Simulation summary

transition-state theory on ωB97M-V//r2SCAN+rVV10 run on amorphous HfO2 with 6.7 OH per nm², reaction Hf(NEtMe)4 → HfC12H32N4(H)* (in which the surface's O-H bond parts, with what it took from the surface in brackets; Hf(NEtMe)4 = tetrakis(ethylmethylamido)hafnium) at a full inhibitor layer of (dimethylamino)trimethylsilane (bound by SiMe3(NMe2) + H* → SiC3H9* + C2H7N; 2.5 per nm²), less one molecule per cell,, 1.19 nm² cell, gas at 10 Pa (remark: not checked against measurements; a product has no bond to the surface, and might desorb; crowded by its periodic images; one patch of a glass that a learned potential made; the product can fall back, so it assumes a further step that takes 1 s; with estimated vibrations) finished: log10 of the net turnover frequency in s⁻¹ at 150 °C, neglecting competing reactions = -6.7, log10 of the net turnover frequency in s⁻¹ at 250 °C, neglecting competing reactions = -8.9, log10 of the net turnover frequency in s⁻¹ at 350 °C, neglecting competing reactions = -10.4
transition-state theory on r2SCAN+rVV10 run on low-cristobalite SiO₂(101) carrying 4.9 Si-H moieties per nm², (1-ethyl-1,4-cyclohexadiene)(ethylbenzene)ruthenium adsorbed, A = 1.63 nm² per cell (remark: not checked against measurements) finished: molecular desorption activation energy from the local Arrhenius slope at 250 °C = 0.52 eV, log₁₀ of the Arrhenius prefactor for desorption of the intact molecule, in s⁻¹, at 250 °C = 17.7, log10 k_des (k_des in s⁻¹) for desorption of the intact molecule at 150 °C = 11.5, log10 k_des (k_des in s⁻¹) for desorption of the intact molecule at 250 °C = 12.7
optB88-vdW//r2SCAN+rVV10 run on TiN(111) with a full monolayer of O at the next-layer N lattice sites and 1/3 ML H bonded to O, reaction O-H* + WCl5 → O-WCl4* + HCl, A = 0.93 nm² per cell (remark: not checked against measurements; other bonds change too) finished: ΔE_rxn (separated reactants → adsorbed products) = -0.66 eV, energy of the separated products relative to the separated reactants = -0.50 eV, E_des of the gaseous product = 0.16 eV
rev-vdW-DF2//r2SCAN+rVV10 run on clean (0001) facet of Ru, reaction HfCp2Me2 → C12H15Hf* + H* (by C-H scission; HfCp2Me2 = bis(cyclopentadienyl)dimethylhafnium) at a full inhibitor layer of trimethoxy(propyl)silane (bound by Si(nPr)(OMe)3 → SiC6H15O3* + ½ H2; 1.9 per nm²), A = 1.57 nm² per cell (remark: not checked against measurements; an unconfirmed saddle; the inhibitors move aside, over an unknown barrier) finished: ΔETS (vs. separated reactants) = 0.90 eV, transition-state energy relative to the adsorbed state = 1.47 eV, shift of the transition-state energy by the inhibitor, inhibited less uninhibited surface, each at its best site = 1.93 eV
optB88-vdW//r2SCAN+rVV10 run on bare W(110), reaction [C4H9S]* + WOCl4 → Cl* + [C4H9S]WOCl3 at a full inhibitor layer of butanethiol (bound by BuSH → C4H9S* + ½ H2; 6.1 per nm²), less one molecule per cell,, 1.48 nm² cell (remark: not checked against measurements; from a constrained structure, not a true saddle; the reference layer relaxed to a lower form; the top may be a constrained point on the way into the layer) finished: ΔETS (vs. separated reactants) = -0.96 eV